Computed values

PBE predicts that cubic perovskite lanthanum aluminate has a formation energy per atom of -3.31 eV/atom. Experiment gives LaAlO3 (perovskite, R-3c) a formation enthalpy of -1801.6 kJ/mol (298 K).
SevenNet-0 (machine-learned potential) gives TaNb3N4 [Pmm2] a formation energy per atom of -1.00 eV/atom.
LDA gives rubidium hexaiodostannate [Fm-3m] (remark: doubtful: it includes the strain energy of another functional's geometry) a formation energy per atom of -1.17 eV/atom.
PBEsol predicts that InBAsSb [Pmm2] has a formation energy per atom of 0.30 eV/atom.
PET-OMat-S (machine-learned potential) gives ordered InSb<sub>0.25</sub>As<sub>0.75</sub> [P3m1] a formation energy per atom of -0.18 eV/atom.
SevenNet-l3i5 (machine-learned potential) gives GeSn<sub>2</sub>ZnO<sub>4</sub> [P4/nmm] (remark: doubtful: it includes the strain energy of another functional's geometry) a formation energy per atom of -1.14 eV/atom.
PBE+D3(BJ) gives ordered In<sub>0.25</sub>Ga<sub>0.75</sub>Te<sub>0.25</sub>Se<sub>0.75</sub> [P3m1] a formation energy per atom of -0.46 eV/atom.
PET-MAD-S 1.6 (machine-learned potential) gives zirconium tantalum germanide (ZrTaGe2) [Immm] a formation energy per atom of -0.33 eV/atom.
PW91 predicts that TaBiCs<sub>4</sub>F<sub>12</sub> [P-3m1] has a formation energy per atom of -3.10 eV/atom.
SevenNet-l3i5 (machine-learned potential) gives In6AlSb7 [R3] a formation energy per atom of -0.12 eV/atom.
PBE gives Sn<sub>2</sub>NiPd [Pmn2<sub>1</sub>] (remark: doubtful: it includes the strain energy of another functional's geometry) a formation energy per atom of -0.29 eV/atom.
PBE gives HgSiNAs [P3m1] a formation energy per atom of 0.22 eV/atom.